[r²SCAN] Nb6Fe7 (space group No. 166), on the lattice of Nb6V7: density of states within about 0.4 eV of the Fermi energy = 0.923 states/eV per atom, spin polarisation of the electronic states near the Fermi level = 17.17 %, maximum local spin moment = 2.866 Bohr magnetons
[LDA] Hf6Co4Cu5Au (space group No. 38), at 12 GPa: density of states within about 0.4 eV of the Fermi energy = 0.691 states/eV per atom
[TASK] Cu4PbSiS4Se2 (space group No. 8), -3.6% biaxial strain in the (001) plane: density of states within about 0.4 eV of the Fermi energy = 0.328 states/eV per atom
[LDA] CrTe (space group I-4m2) (remark: not the ground state): density of states within about 0.4 eV of the Fermi energy = 0.489 states/eV per atom, maximum local spin moment = 3.151 Bohr magnetons, spin-orbit-induced magnetic anisotropy energy (positive for an easy axis) = 0.373 meV per atom, magnetocrystalline anisotropy energy density (positive for an easy axis) = 2.487 MJ/m³, orbital moment of the most magnetic element = 0.019 Bohr magnetons; vs observed: CrTe (NiAs type, P63/mmc): ordered moment 2.45 μB (for Cr); CrTe (phase not stated): magnetic anisotropy constant 0.55 MJ/m³ (single crystal, 4 K, torque)
[OFR2] Sr2Ni4Mg3Zn3 (space group P6/mmm): density of states within about 0.4 eV of the Fermi energy = 0.512 states/eV per atom, total energy with respect to the Cmmm-ordered phase = 6.356 meV per atom
[PBEsol] InAlBSb3 (space group No. 1), Cm order with 71% unlike pairs: density of states within about 0.4 eV of the Fermi energy = 0.071 states/eV per atom
[MS-PBEl] TaMn2S6 (space group No. 12), spins ferromagnetic: density of states within about 0.4 eV of the Fermi energy = 0.329 states/eV per atom, spin polarisation of the electronic states near the Fermi level = -64.15 %, maximum local spin moment = 2.721 Bohr magnetons
[vdW-DF2] PdAg3Au3In5 (space group No. 156): density of states within about 0.4 eV of the Fermi energy = 0.396 states/eV per atom